We ran r²SCAN on oxygen on the phosphorus site paired with cadmium on the indium site in zinc-blende indium(III) phosphide (charge 0) (remark: such values missed their lab check, which had only other elements; HSE06 may give another structure; one k-point can split like atoms by about 0.3 eV) and found that its initial-state contribution to the In 3d XPS binding-energy shift from the pristine crystal, averaged over 3 atoms 2.9 Å from the defect centre is 0.57 eV, its initial-state contribution to the P 2p XPS binding-energy shift from the pristine crystal, averaged over 3 atoms 3.3 Å from the defect centre is -0.22 eV, its initial-state contribution to the P 2p XPS binding-energy shift from the pristine crystal, averaged over 5 atoms 4.2 Å from the defect centre is 0.07 eV, its initial-state contribution to the In 3d XPS binding-energy shift from the pristine crystal, averaged over 2 atoms 4.4 Å from the defect centre is -0.13 eV and its initial-state contribution to the P 2p XPS binding-energy shift from the pristine crystal, averaged over 3 atoms 5.1 Å from the defect centre is 0.06 eV.
When adsorbed AlH(CH3)2 on the aluminum-terminated (100) surface of RuAl already bearing 11.2 CO per square nanometer (1.07 nm² cell) is calculated with rev-vdW-DF2 (remark: this method missed its lab check on clean surfaces; an adsorbed state may be short-lived; it binds differently on the clean surface), the ΔE_ads relative to the clean surface (positive = weaker adsorption) is 1.70 eV.
When a surface O atom (bonded to O and 3 La; 2.3 Å below the adsorbate-free surface's top heavy atom; one of 2 alike) beside reacted H2O2 (split into 2 × OH (on La)) on bare hexagonal La2O3(0001) surface (coverage 0.83 per nm²) is calculated with PBEsol ΔSCF on r2SCAN+rVV10 geometries (remark: its lab check passed, but had no case like this; other products may be lower; a little less sure, as it converged slowly), the binding energy Eb of the oxygen 1s level with respect to the vacuum level of the surface without adsorbates (calibrated to one measured line) is 536.28 eV.
We ran rev-vdW-DF2 on WO2Cl2 adsorbed on the silicon-terminated (112) face of tetragonal WSi2 already covered with 12.9 oxygen atoms per square nanometer (1.24 nm² cell) (remark: this method missed its lab check on clean surfaces; the surface itself rearranges; an adsorbed state may be short-lived; it may split as it lands; may include a further rebuilding of the surface; it binds differently on the clean surface) and found that its ΔE_ads relative to the clean surface (positive = weaker adsorption) is 1.88 eV.
We ran GGA-PBEsol on titania (I4_1/amd, tetragonal) (anatase structure, in tension along [110], other stresses relaxed) (remark: past the first instability in r2SCAN) and found that its tensile stress (true) at 7.5% extension is 13.1 GPa, its tensile stress (true) at 10% extension is 17.4 GPa, its tensile stress (true) at 12.5% extension is 21.6 GPa, its tensile stress (true) at 15% extension is 25.6 GPa, its tensile stress (true) at 17.5% extension is 29.3 GPa and its tensile stress (true) at 20% extension is 32.7 GPa.
When an O atom (neighbours Zn at 2.06 Å (which has 4 O), In at 2.12 Å (5 O), In at 2.16 Å (5 O), In at 2.52 Å (6 O); 1.9 Å from the defect) at an O vacancy (charge +2; the missing O was bonded to 3 In; nearest metals In at 1.9 Å, In at 2.2 Å, In at 2.5 Å, In at 3.0 Å and In at 3.2 Å) in amorphous In-Zn oxide (In:Zn = 2:1) is calculated with r²SCAN (remark: such values missed their lab check; a learned potential made the glass), the ¹⁷O QCC (C_Q) is -2.23 MHz and the η (EFG) is 0.33.
We ran r2SCAN+rVV10 on the reaction O-H* + SbCl3 → O-SbCl2* + HCl (first ligand exchange) on hydroxylated α-Al2O3(0001), with 15.3 bridging OH per nm² (1.37 nm² cell) (remark: this method missed its lab check on barriers; a higher saddle may lie on the way) and found that its activation energy with respect to the adsorbed reactant is 0.88 eV, its transition-state energy relative to the separated reactants is -0.08 eV and its ΔE‡_rev (referenced to an intermediate) is 0.75 eV.
We ran r²SCAN on In at the Mo(110)/bcc Ta(110) coincidence interface (most stable site, one solute atom per 0.63 nm², matched at 9:8 surface cells, rotated by 19.5°, Ta strained by 1.1% and 1.1%) (remark: an idealized interface, with no sites tried inside the Ta; an atom of the conductor has entered the other material) and found that its shortest In-Mo distance from the solute is 2.78 Å, its shortest In-Ta distance from the solute is 2.91 Å, its Bader charge on the In solute atom is -0.13 e and its atomic volume of the In solute (Voronoi) is 16.7 Å³.
We ran ωB97X-D3(BJ) on the first-order saddle point on the gas-phase protolysis pathway from GeCl(NH2)3 + NH3 to Ge(NH2)4 + HCl (singlet path, step 1 of 2) and found that its magnitude of ν_imag is 72 cm⁻¹ and its Σq_Hirshfeld (atoms of reactant 1) is -0.32 e.
When an isolated 0.66 nm thick (100) slab of tantalum mononitride (Fm-3m, cubic) (3 atomic layers, 300 K, current along [011]) is calculated with PBEsol on rescaled r2SCAN geometries (remark: not checked against measurements), the ballistic electrical conductance per unit transverse length is 15.2 G₀/nm, the area-normalized ballistic conductance is 1.80 ×10¹⁵ S/m², the bulk-normalized ballistic conductance per area is 1.08 and the conductivity relative to bulk at the same constant relaxation time is 0.773.
We ran ωB97M-V/C-PCM//B3LYP-D4 with no outer waters and a literature proton hydration energy on the aqueous equilibrium [Zr(C6H5O7)(OH)(H2O)4] ⇌ [Zr(C6H5O7)(OH)2(H2O)2]⁻ + H2O + H⁺ (ligand, in any protonation state: citrate) (remark: the same calculation in ωB97M-V/SMD missed its lab check) and found that its dissociation constant (pKa, 25 °C) is 0.9.
When one Se atom on free-standing graphene with a divacancy rebuilt as three pentagons and three heptagons is calculated with HSE06-D3(BJ) on r2SCAN+rVV10 geometries (remark: r2SCAN+rVV10 missed the one such barrier measured; bonds of the sheet break open; partly strain, at r2SCAN+rVV10's lattice constant), the energy at the permeation saddle point (free-atom limit taken as zero) is 3.23 eV.
When one impact of a neutral 35 eV Ar atom on Cl/Si(100) at a coverage of 10.2 atoms/nm² (starting from the clean p(2×2) buckled-dimer surface) (incident along the normal, aimed at a point 0.1 Å from the highest Si atom, on a line that passes 1.85 Å from Cl 1.0 Å above the top and 0.10 Å from Si at the top, slab at 0 K, depths below the host's highest atom, negative above it) is calculated with r2SCAN molecular dynamics (remark: one trajectory, not a mean), the slab KE at t = 43.4 fs is 22.64 eV, the slab KE at t = 75.1 fs is 12.65 eV, the slab KE at t = 102.1 fs is 12.72 eV, the slab KE at t = 129.1 fs is 10.84 eV, the slab KE at t = 171.1 fs is 11.98 eV and the slab KE at t = 631.6 fs is 6.70 eV.
We ran RPBE//rev-vdW-DF2 on CH3 adsorbed on the silicon-terminated (112) face of tetragonal MoSi2 already covered with 12.1 oxygen atoms per square nanometer (1.24 nm² cell) (remark: the same calculation in rev-vdW-DF2 missed its lab check on clean surfaces; the surface itself rearranges; the layer rearranges into a higher form than its reference, and a lower one may exist; the layer has a lower arrangement that the search missed; may include a further rebuilding of the surface) and found that its adsorption energy E_ads (negative = bound) is -2.76 eV and its ΔE_ads relative to the clean surface (positive = weaker adsorption) is -0.27 eV.
When the gas-phase oxygen atom transfer reaction NiCl2 + N2O → NiOCl2 + N2 is calculated with PW6B95-D3(BJ)//ωB97X-D3(BJ) (remark: the same calculation in ωB97M-V missed its lab check on transition metals' reaction enthalpies), the ΔrH(298 K) is 88.4 kJ mol⁻¹.
We ran HSE06 on r2SCAN geometries on a Ga atom (bonded to 6 O; 3.53 Å from the defect) at an O vacancy holding one H (charge +1; as H on metal; the missing O was bonded to 3 Ga; nearest metals Ga at 1.6 Å, Ga at 2.8 Å, Ga at 3.0 Å, Ga at 3.1 Å and Ga at 3.3 Å) in amorphous Ga2O3 (remark: such values missed their lab check; a learned potential made the glass) and found that its C_Q (e²qQ/h) of ⁷¹Ga is -22.9 MHz.
We ran r2SCAN + T-matrix and Boltzmann transport on iron on the zinc site in indium gallium zinc oxide (R3m, rhombohedral) (ordered model, charge +2, 4 unpaired electrons, no free-carrier scattering, 1e20 defects/cm³) (remark: this method missed its lab check on dopants that give free carriers; the defect's scattering is probably a little low; leaves out scattering by the defect's spin or reorientation; the real, disordered material conducts heat much less well) and found that its lattice contribution to the thermal conductivity in the c direction at room temperature is 15.4 W/m-K.
When vanadium on the germanium site in tetragonal germania (in its lowest form at each charge) is calculated with r²SCAN (remark: the supercell may bias an open shell's anisotropy; not checked against measurements), the slope of the defect formation energy versus biaxial strain in the (001) plane (tensile positive) for charge state 0 is -3 meV/% and the strain derivative of the defect formation energy under uniaxial tension along [100], charge state 0 is -1 meV/%.
When a Zn atom (neighbours O at 1.96, 1.98, 2.14 and 2.37 Å; H at 1.61 Å; nearest metal Ga at 2.65 Å; 1.61 Å from the defect) at an O vacancy holding one H (charge -1; as H on metal; the missing O was bonded to 2 In, 1 Ga and 1 Zn; nearest metals In at 1.8 Å, In at 2.2 Å, Ga at 2.4 Å, Zn at 2.8 Å and Zn at 3.4 Å) in amorphous oxide with a metal composition of In:Ga:Zn = 2:1:3 is calculated with LAK ΔSCF on r2SCAN geometries (remark: not checked against measurements; a learned potential made the glass; it may ionize in a larger cell; metals trap two of the electrons, and in HSE06 such forms are almost never as stable as charge +1; includes a lasting rearrangement of the glass; without the cell's charged background, about 0.2 eV higher per unit of positive charge), the Zn 2p chemical shift in binding energy, referenced to the average of all Zn sites in the defect-free film is 0.10 eV.
We ran PBEsol on rescaled r2SCAN geometries on a single S atom inserted into amorphous WN (mean over cells, without zero-point energy) (remark: not checked against measurements; an unconverged hop may be higher; the glass itself settled at a site, which makes this unsure; a most stable site has a host atom moved to another place, and a lower one may have been missed; for H in metallic glasses such barriers are mostly above the measured ones; a learned potential made the glass) and found that its activation energy for diffusion is 4.55 eV.
When a W atom (bonded to 1 H at 1.86 Å and 5 Se at 2.47 to 2.57 Å; bonded to the added H; 3.2 Å into the monolayer WSe2 from the other interface) at a Se vacancy with added 2 H (charge 0; 2.0 Å into the monolayer WSe2 from the interface) in a stack of a-HfO2-coated WSe2 monolayer is calculated with r2SCAN ΔSCF on HSE06+D3(BJ) geometries (remark: atoms' shifts narrowly missed their lab check; one small model of the interface), the W 4f CLS vs. the same atom with the defect absent is 0.09 eV.
When Ir on Zn's site in zinc-blende ZnSe (F-43m) is calculated with DD-RSH-CAM, the highest stable defect charge state is 2 e and the lowest charge state that is stable is -1 e.
When oxygen-vacancy–nitrogen complex near the interface of an amorphous Al2O3 film on amorphous In3GaZn2O8 (2.6 Å into the amorphous In3GaZn2O8 from interface 1) is calculated with HSE (remark: one site in one model; the glass itself may hold the carrier; the defect moves or rebonds away from this site; includes a wider rearrangement of the stack; this method missed its lab check), the (+4/-1) charge transition level above the VBM of amorphous In3GaZn2O8 is 1.83 eV.
We ran RPBE//rev-vdW-DF2 on the reaction Rh(C2H4)2(acac)* → Rh(C2H4)2* + acac* on Rh(211) precovered with 4.5 Si per nm² (1.78 nm² cell, acac: acetylacetonate) (remark: it binds differently on the clean surface) and found that its change in transition-state energy from the clean surface, with both energies relative to the gas is 0.11 eV.